Simulation summary

According to r2SCAN meta-GGA, Hf3VPd4Sn4 (P-43m, No. 215) has an incompressibility of 128 GPa. At the r2SCAN meta-GGA level, BaY3InSi2 (P21/c) shows a mean atomic volume of 28.2 Å³ per atom. At the r2SCAN+rVV10 level, ZnRh2SiS6 (R-3m) shows a formation energy per atom of -0.56 eV/atom. According to r2SCAN+rVV10, BiMoO3 (P-1, No. 2) has a mass density of 7.82 g/cm^3, a decomposition energy ΔEd (compound minus competing phases) of 64 meV atom⁻¹, an atomisation energy per atom of 5.14 eV/atom and a density of states at the Fermi energy of 0.15 per eV per atom. At the r2SCAN meta-GGA level, Ca6La2NiMn3Ge4O24 (R-3, No. 148) shows a modulus of elasticity in shear of 103 GPa and an E of 262 GPa. At the r2SCAN+U+rVV10 level, Bi2Co2O5 (Pnc2, No. 30) shows a mass density of 8.49 g/cm^3 and a decomposition energy ΔEd (compound minus competing phases) of 96 meV atom⁻¹. At the r2SCAN+U level, SrCu3Tc4O12 (Im-3, No. 204) shows an incompressibility of 226 GPa. According to r2SCAN meta-GGA, Co5Ni2In11 (F222, No. 22) has a formation energy per atom of -0.01 eV/atom. At the PBEsol+DMFT at 600 K with a fixed double counting level, NbAs (I41md) shows a smaller of the magnetic-ion shares of the valence and conduction band edge states in DMFT, taken as 0 when no gap exists or a wide band sets it of 0.00 %. At the r2SCAN+rVV10 level, Si2CO6 (Ima2) shows a magnetic moment per atom of 0.00 μB per atom. According to r2SCAN meta-GGA, cubic potassium cesium antimonide has a formation energy per atom of -0.57 eV/atom. At the DFT (PBEsol) level, NaMgTiTaO6 (R3, No. 146) shows a mass density of 5.65 g/cm^3 and a decomposition energy ΔEd (compound minus competing phases) of 51 meV atom⁻¹. At the DFT (PBEsol) level, ScTi4Mn2 (I4/mmm, No. 139) shows a mass density of 5.41 g/cm^3, a decomposition energy ΔEd (compound minus competing phases) of 132 meV atom⁻¹ and a density of states at the Fermi energy of 1.20 per eV per atom. At the r2SCAN meta-GGA level, SrZn3O4 (P3_121, No. 152) shows a magnetic moment per atom of 0.00 μB per atom. According to r2SCAN meta-GGA, the (101) face of Hf2TaFe8Al (P-4m2, No. 115) has a surface energy σ of 2.57 J m-2. According to r2SCAN meta-GGA, Rh7V3O20 (Cmmm, No. 65) has a magnetic moment per atom of 0.08 μB per atom.